DFT results

BeCu$_2$SnTe$_4$(112) (space group I$\bar{4}$2m) / r2SCAN / surface energy: 0.36 J/m2
Ga$_2$Mg$_2$S$_4$Te (space group P$\bar{3}$m1) / r2SCAN+rVV10 (remark: without scattering by electrons; metallic, and in good metals electrons carry most of the heat; the lattice part leaves out scattering by electrons, so may be too high) / lattice thermal conductivity along a at 300 K by the Boltzmann equation in r2SCAN: 8.09 W/(m K) / lattice thermal conductivity along b at 300 K by the Boltzmann equation in r2SCAN: 8.09 W/(m K) / lattice thermal conductivity along c at 300 K by the Boltzmann equation in r2SCAN: 1.10 W/(m K) / mean lattice thermal conductivity with one isotope of each element at 300 K by the Boltzmann equation in r2SCAN: 5.86 W/(m K) / lattice thermal conductivity in its best direction at 300 K by the Boltzmann equation in r2SCAN: 8.09 W/(m K)